Within ωB97M(2)//PBE0-D3(BJ), the gas-phase reaction SiH2I2 + NH3 → SiHI2(NH2) + H2 is found to have a reaction enthalpy at 298 K of -51.0 kJ/mol.

Within r2SCAN-D4/SMD//B3LYP-D4 with no outer waters, the aqueous conversion of [Sn(C2H6O7P2)(H2O)3] (roughly square pyramidal, singlet, ligand bound by 2 phosphoryl O, protonated at alcohol O and phosphoryl O ×2) to [Sn(C2H6O7P2)(H2O)2] (seesaw, singlet, ligand bound by 2 phosphoryl O, protonated at alcohol O and phosphoryl O ×2) (balanced by liquid water; ligand, in any protonation state: 1-hydroxyethane-1,1-diphosphonate) (remark: not checked against measurements) is found to have a standard Gibbs energy change (ΔG°, 25 °C) of -6.2 kJ/mol.

Within HSE06 (partly with r2SCAN force constants) + T-matrix and Boltzmann transport, P replacing Sb (P_{Sb}) in aluminium antimonide (neutral, defect concentration 1 × 10²⁰ cm⁻³) (remark: the same calculation in r2SCAN missed its lab check) is found to have a κ_L reduction at 300 K of 52 % and an extra thermal resistivity at T = 300 K of 16 m K/kW.

The vacancy–C complex (V_{Al}–C_{Al}) in α-aluminum(III) oxide (charge +1, spin 3/2, about C1 symmetry, nucleus: C with 3 O at 1.28 to 1.29 Å, part of the defect, 6.51 Å from the atom with the most spin) was studied in DD-PBE0 on HSE06 geometries (remark: a state with opposed spins is lower; the ground state is unsure), where its ¹³C isotropic hyperfine parameter a_iso equals 0.03 MHz, its b(¹³C) (where A∥ = a + 2b) equals 0.30 MHz and its net spin within the atom's Voronoi cell equals 0.000 electrons.

Within DFT (r2SCAN), Co at the (11-23)[1-100] symmetric tilt grain boundary in hcp Ru (substituting for Ru 1.7 Å from the boundary plane, one solute atom per 0.83 nm²) (remark: this method missed its lab check) is found to have an energy change on moving the solute from a substitutional site in bulk Ru to the segregation site of -0.33 eV.

Within ωB97M(2) with measured sublimation enthalpies and rev-vdW-DF2's formation energy of the solid, the reaction 3 AlH3(N(CH3)3)(g) + Ni(CH2CHCH2)2(g) → NiAl3(s) + 3 N(CH3)3(g) + 2 CH3CHCH2(g) + 7/2 H2(g) (remark: the same calculation in ωB97M-V missed its lab check) is found to have a 298 K reaction enthalpy of -1.64 eV.

CO2 adsorption on chlorinated monoclinic HfO2(-111) bearing 2.3 μ1-Cl and 6.9 μ2-Cl per nm² (undissociated, 0.76 molecules/nm²) was studied in ωB97M-V//r2SCAN+rVV10 (remark: not checked against measurements), where its E_slab+ads − E_slab − E_ads,free equals -0.25 eV.

the reaction Al(CH2CHCH2)(C2H5)* → Al(CH2CHCH2)* + C2H5* on Al/Rh-terminated RhAl(110) was studied in rev-vdW-DF2 (remark: this method missed its lab check; a bond is so stretched that an adsorbate may be little more than its pieces; the path may not begin at the reactant's pose), where its activation energy from the adsorbed reactant equals 0.98 eV.

aqueous [MnF4(H2O)2]²⁻ (octahedral, sextet) was studied in ωB97M-V/SMD//B3LYP-D4 with 12 explicit outer waters, where its total outer-water charge (IAO) equals -0.51 e.

Within rev-vdW-DF2, N_O point defect in suspended monolayer BiOCl (remark: a further charge may be stable) is found to have a stable charge state at midgap Fermi level of -1 e.

Within LAK on r2SCAN geometries, an In atom (bonded to 6 O; 3.95 Å from the defect) at interstitial H (charge +1; as a hydroxyl; nearest metals Ga at 2.4 Å, Ga at 2.5 Å, In at 2.7 Å, Ga at 2.8 Å and Ga at 3.0 Å) in amorphous indium gallium oxide with an atomic In:Ga ratio of 1:5 (remark: such values missed their lab check, which had only other elements; a learned potential made the glass; the sign means little, as η is near 1) is found to have an indium-115 quadrupolar coupling C_Q of 165 MHz.

the reaction CHCHCHCHCH* → CHCHCHCH* + CH* on Si-terminated hexagonal MoSi2(10-11) was studied in rev-vdW-DF2, where its d_TS(C–C) of the breaking bond equals 2.00 Å, its TS imaginary mode frequency with a frozen slab (absolute value) equals 418 1/cm, its Bader charge on the adsorbate in the transition state (net) equals -3.05 e and its zero-point energy contribution to the forward activation barrier equals -0.09 eV.